Within DFT-r2SCAN, rhombohedral Ti3Rh4Au (R-3m) is found to have a density of states within about 0.4 eV of the Fermi level of 0.713 states/eV per atom.
Within DFT-r2SCAN, orthorhombic BaSr4La (Amm2) is found to have a density of states within about 0.4 eV of the Fermi level of 1.680 states/eV per atom.
Mg replacing Co in Heusler NbCo2Al (Fm-3m) (Mg doping level: 25%) was studied in r2SCAN+SOC, where its density of states within about 0.4 eV of the Fermi level equals 0.323 states/eV per atom, its net spin moment of the cell equals 2.992 μB, its largest spin moment on one atom equals 1.450 μB and its largest orbital moment on one atom, in size equals 0.045 μB.
Within optB88-vdW, Mg replacing Pd in kotulskite (PdTe) (sublattice concentration 1/16) is found to have a density of states within about 0.4 eV of the Fermi level of 0.524 states/eV per atom.
Be replacing Si in tetragonal Ta2Si (I4/mcm) (Be doping level: 6.25%) was studied in DFT-r2SCAN, where its density of states within about 0.4 eV of the Fermi level equals 0.530 states/eV per atom.
Zr replacing Sc in cubic CaMgScIn (F-43m) (sublattice concentration 1/8) was studied in DFT-PBEsol, where its density of states within about 0.4 eV of the Fermi level equals 0.702 states/eV per atom.
Within DFT-PBEsol, N replacing O in tetragonal LaSnO (P4/nmm) (sublattice concentration 1/8) (remark: doubtful) is found to have a density of states within about 0.4 eV of the Fermi level of 0.313 states/eV per atom.
Within r2SCAN+rVV10, a neutral interstitial O atom in tetragonal VNi14Ge (P4/mmm) (32-atom host supercell) is found to have a density of states within about 0.4 eV of the Fermi level of 0.976 states/eV per atom, a spin polarisation near the Fermi level of -58.17 %, a net spin moment of the cell of 12.71 μB and a largest spin moment on one atom of 0.855 μB.
Within DFT-r2SCAN, a neutral F vacancy (6-fold site) in tetragonal Fr2ZnF5 (P4/mmm) (32-atom host supercell) is found to have a density of states within about 0.4 eV of the Fermi level of 0.500 states/eV per atom.
Within HISS, O replacing N in tetragonal LaRh2B2N (I4/mmm) (sublattice concentration 1/5) is found to have a density of states within about 0.4 eV of the Fermi level of 0.115 states/eV per atom.
tetragonal Rb3PtO4 (I4/mmm) was studied in DFT-r2SCAN, where its density of states within about 0.4 eV of the Fermi level equals 0.953 states/eV per atom.
Within SOGGA, tetragonal La2Rh4Ge3Si (P-4m2) is found to have a density of states within about 0.4 eV of the Fermi level of 0.614 states/eV per atom.
triclinic Nb4Ru (P-1) was studied in optB88-vdW, where its density of states within about 0.4 eV of the Fermi level equals 0.811 states/eV per atom.
Zn replacing Mo in rhombohedral MoAl5 (R-3c) (sublattice concentration 1/8) was studied in DFT-PBEsol, where its density of states within about 0.4 eV of the Fermi level equals 0.325 states/eV per atom.
Within r2SCAN+SOC, rhombohedral SrMgNiGa (R3m) is found to have a density of states within about 0.4 eV of the Fermi level of 0.578 states/eV per atom.
RhNi2Al3 (P4/mmm) was studied in TASK, where its density of states within about 0.4 eV of the Fermi level equals 0.373 states/eV per atom.